* InAlNSb(112̄0) surface (P3m1), 7.8 Å thick film: PET-OMAD-S (machine-learned potential) surface energy 0.19 J/m²